{"compound": "Be2Ge2AsP3", "space_group": "C2", "method": "DFT-r2SCAN", "bulk modulus [GPa]": 87}
{"compound": "Ba2CuScO4", "space_group": "P4/mmm", "method": "r2SCAN+U", "bulk modulus [GPa]": 97}